Computed values

Compound & Case & Theory & Remark & Rice-Wang change in work of separation per solute atom, solute at its most stable site on either fracture surface (negative if embrittling) [eV] \\
\hline
sigma-9 (114)[1-10] symmetric tilt grain boundary in bcc Mo containing Re & one solute atom per 0.84 nm² & RPBE & only its sign in r2SCAN was checked against measurements & 0.42 \\